* orthorhombic Mg₂MnSe₃ (space group #44): PET-OMat-S (machine-learned potential) (remark: without LO-TO splitting) highest-frequency Γ mode without LO–TO splitting 275 1/cm
* trigonal Hf₂W₇ (space group #164): PET-OMat-S (machine-learned potential) (remark: without LO-TO splitting) highest-frequency Γ mode without LO–TO splitting 190 1/cm
* monoclinic Co₃Ni₂Cu (space group #12): EAM (force field) (remark: without LO-TO splitting) highest-frequency Γ mode without LO–TO splitting 314 1/cm
* TiMnRu2 (space group P4/mmm): MACE-MPA-0 (machine-learned potential) (remark: without LO-TO splitting) highest-frequency Γ mode without LO–TO splitting 262 1/cm
* trigonal InAl₅AsSb₅ (space group #156): SevenNet-l3i5 (machine-learned potential) (remark: without LO-TO splitting) highest-frequency Γ mode without LO–TO splitting 327 1/cm
* orthorhombic MgCdHfO₄ (space group #74): MACE-MPA-0 (machine-learned potential) (remark: without LO-TO splitting) highest-frequency Γ mode without LO–TO splitting 660 1/cm
* Cu3In2Sn3 (space group R-3m): MACE-MPA-0 (machine-learned potential) (remark: without LO-TO splitting) highest-frequency Γ mode without LO–TO splitting 206 1/cm
* FeTi2Ge2 (space group P4/mbm): SevenNet-0 (machine-learned potential) (remark: without LO-TO splitting) highest-frequency Γ mode without LO–TO splitting 274 1/cm